{"compound": "the gas-phase dissociative ionization e⁻ + SnH3(iPr) → SnH3⁺ + iPr + 2 e⁻", "method": "ωB97M-V//ωB97X-D3(BJ)", "remark": "not checked against measurements", "thermochemical onset at 0 K [eV]": 10.12}
{"compound": "InGaZnO4 (amorphous, low density, 5.53 g/cm³)", "system": "O atom (bonded to 1 In and 2 Ga; 3.33 Å from the defect) at an O vacancy holding one H (charge -1; as H on metal; the missing O was bonded to 2 In and 1 Zn; nearest metals Zn at 1.7 Å, In at 1.7 Å, In at 2.3 Å, Zn at 3.2 Å and In at 3.3 Å)", "method": "r²SCAN", "remark": "not checked against measurements; a learned potential made the glass; metals trap two of the electrons, and in HSE06 such forms are almost never as stable as charge +1; without the cell's charged background, about 0.2 eV higher per unit of positive charge; with the core hole its sign may differ", "initial-state O 1s core-level shift (CLS) from the mean O binding energy in the defect-free film [eV]": 0.04, "change in the atom's initial-state O 1s binding energy on introducing the defect [eV]": -0.47}
{"compound": "Ge(100)-(2×1), with one H on each dimer atom versus amorphous SiO2 with 4.1 OH per nm²", "system": "initial uptake of GeCl4 with no inhibitor, precursor at 10 Pa", "method": "transition-state theory on optB88-vdW//r²SCAN+rVV10 (no better than guessing on published processes)", "remark": "r2SCAN+rVV10 missed its lab check on sticking probabilities; first steps on ideal surfaces, not a film's selectivity; one patch of a glass that a learned potential made; the limits are for a further step that takes 1 s or no time; the reference surface relaxed to a lower form; the slab has a lower form; this approach missed its lab check on selectivity; uptake on H-terminated Ge is rough; uptake on SiO2 may be too high", "lower bound on log10 of the ratio of the uptake rate on H-terminated Ge to that on SiO2 at 400 °C": -2.6, "lower bound on log10 of the ratio of the uptake rate on H-terminated Ge to that on SiO2 at 500 °C": -3.8, "lower bound on log10 of the ratio of the uptake rate on H-terminated Ge to that on SiO2 at 600 °C": -4.6, "upper bound on log10 of the ratio of the uptake rate on H-terminated Ge to that on SiO2 at 400 °C": 0.8, "upper bound on log10 of the ratio of the uptake rate on H-terminated Ge to that on SiO2 at 500 °C": 0.8, "upper bound on log10 of the ratio of the uptake rate on H-terminated Ge to that on SiO2 at 600 °C": 0.8}
{"compound": "polar orthorhombic ZrO2 with Ce substituting for 9.38% of the cations", "system": "no applied stress, Zr29Ce3O64 quasirandom supercell (one configuration), homogeneous reversal via polar-spacer layer interchange", "method": "r²SCAN", "remark": "not checked against measurements", "switching barrier E_b [meV per formula unit]": 25.7, "energy difference between the reversed and initial states at fixed dopant positions [meV per formula unit]": 0.0, "c-axis spontaneous polarization, half the polarization change on switching [μC cm⁻²]": 46.9}
{"compound": "hexagonal VSi2", "space_group": "P6222", "system": "random distribution of vanadium vacancies, concentration 37% on the vanadium sublattice, 12.2 per 100 sites overall", "method": "LDA on PBEsol geometries", "density of states at the Fermi level [states/(eV atom)]": 0.45}
{"compound": "diamond cubic Si", "space_group": "Fd-3m", "system": "substitutional aluminum paired with substitutional gold, charge +1, spin 1/2, about Cs symmetry, nucleus: Si with 4 Si at 2.35 to 2.36 Å, 3.74 Å from the atom with the most spin, mean of 2 alike", "method": "PBEsol on HSE06 geometries", "net spin within the atom's Voronoi cell [electrons]": 0.026}
{"compound": "the gas-phase dissociation NbCl4(NHMe)⁻ → NbCl4 + NHMe⁻", "method": "ωB97M-V//ωB97X-D3(BJ)", "remark": "not checked against measurements", "dissociation energy at 0 K [eV]": 5.11}
{"compound": "bare Ru(0001)", "system": "reaction [C5H14NSi]* + Hf(NEtMe)4 → NEtMe* + [C5H14NSi]Hf(NEtMe)3* (Hf(NEtMe)4 = tetrakis(ethylmethylamido)hafnium) at a full inhibitor layer of (dimethylamino)trimethylsilane (bound by SiMe3(NMe2) → SiC5H14N* + ½ H2; 1.9 per nm²), 1.57 nm² cell, gas at 10 Pa", "method": "transition-state theory on rev-vdW-DF2//r²SCAN+rVV10", "remark": "not checked against measurements; from a constrained structure, not a true saddle; with estimated vibrations", "base-10 logarithm of the per-site net rate in s⁻¹ at 150 °C, assuming no competing reactions": -34.4, "base-10 logarithm of the per-site net rate in s⁻¹ at 250 °C, assuming no competing reactions": -29.1, "base-10 logarithm of the per-site net rate in s⁻¹ at 350 °C, assuming no competing reactions": -25.5}
{"compound": "reaction 2 NH2* → NH3* + NH* on N/Ti-terminated TiN(100)", "method": "r²SCAN+rVV10//rev-vdW-DF2", "remark": "not checked against measurements", "ΔE of reaction with adsorbates at infinite separation [eV]": 0.51}
{"compound": "4H-SiC/SiO2 heterostructure formed on the polar faces (model no. 4)", "system": "C atom (bonded to 1 H at 1.09 Å and 3 C at 1.64 Å; 0.9 Å into the 4H-SiC from the interface at the Si face (0001) of 4H-SiC) in a stack", "method": "PBEsol ΔSCF on HSE06 geometries", "remark": "atoms' shifts narrowly missed their lab check; one small model of the interface", "carbon 1s binding energy minus its average over the interior of the 4H-SiC [eV]": 2.57, "initial-state C 1s binding-energy shift, referenced to the average in the 4H-SiC interior [eV]": 2.16, "electronic relaxation contribution to the C 1s BE shift from the average over interior carbon atoms of the 4H-SiC [eV]": 0.41}
{"compound": "amorphous indium gallium zinc oxide with an atomic ratio of In:Ga:Zn = 1:3:6", "system": "Zn atom (bonded to 3 O; to 4 O without the defect; 2.29 Å from the defect) at an O vacancy holding one H (charge -1; as H on metal; the missing O was bonded to 1 In, 1 Ga and 2 Zn; nearest metals Ga at 1.9 Å, Zn at 2.0 Å, Zn at 2.3 Å, In at 2.9 Å and Zn at 3.5 Å)", "method": "LAK on r²SCAN geometries", "remark": "such values missed their lab check; a learned potential made the glass; it may ionize in a larger cell; metals trap two of the electrons, and in HSE06 such forms are almost never as stable as charge +1", "⁶⁷Zn NQCC (C_Q) [MHz]": 50.0}
{"compound": "Hf0.5Zr0.5O2 in the tetragonal P42/nmc structure with Fe replacing 12.5% of the cations, charge-balanced by vacancies on 3.12% of the O sites", "system": "zero pressure, one Hf14Zr14Fe4O62 SQS", "method": "r²SCAN", "remark": "not checked against measurements; the tetragonal cell is distorted, and is tetragonal only on average", "shortest axis of the pseudocubic unit cell [angstrom]": 5.066, "second-longest pseudocubic lattice parameter [angstrom]": 5.090, "longest pseudocubic lattice constant [angstrom]": 5.159}
{"compound": "baddeleyite-type HfO2", "system": "calcium at the hafnium position, spin magnetic moments of 0 and 1 μB in charge states 0 and -1, respectively, metastable in charge state -1", "method": "HISS", "remark": "one charge is never the lowest (negative U); one vibration describes it poorly; such values missed their lab check", "energy of the effective phonon mode at charge 0, 1D configuration coordinate for the 0/-1 transition [meV]": 88, "electron–phonon coupling strength (Huang–Rhys factor) in charge state -1, from the geometry of charge state 0": 100, "energy of the effective phonon mode at charge -1, 1D configuration coordinate for the 0/-1 transition [meV]": 43}
{"compound": "gas-phase dissociative ionization e⁻ + BMe(OtBu) → BMe⁺ + OtBu + 2 e⁻", "method": "ωB97M-V//ωB97X-D3(BJ)", "remark": "not checked against measurements", "thermochemical onset at 0 K [eV]": 13.41}
{"compound": "an intermediate of the gas-phase ligand exchange HfCl4 + AlI3 → HfCl3I + AlClI2", "system": "singlet, with both the old and the new bonds", "method": "PBE0-D3(BJ)//ωB97X-D3(BJ)", "remark": "not checked against measurements", "enthalpy relative to the separated reactants at 298 K [kJ/mol]": -73.0}
{"compound": "β-Ga2O3 (C2/m) with 2.78% I occupancy of the O sublattice (N_I = 1.6×10²¹ cm⁻³)", "system": "periodic array of neutral dopants, site beside 3 Ga (1 of them tetrahedral), at the undoped r2SCAN lattice, no spin-orbit coupling", "method": "HSE06 on r²SCAN geometries", "remark": "not checked against measurements; forms that distort the whole host were lower", "theoretical mean energy of the lowest impurity band in the gap (above the valence band edge) [eV]": 0.77, "theoretical bottom of the lowest impurity band in the gap (above the valence band edge) [eV]": 0.62, "theoretical top of the lowest impurity band in the gap (above the valence band edge) [eV]": 1.03, "filling of the lowest impurity band in the gap [%]": 100, "share on I of the lowest impurity band in the gap [%]": 40, "share on I's neighbors of the lowest impurity band in the gap [%]": 6}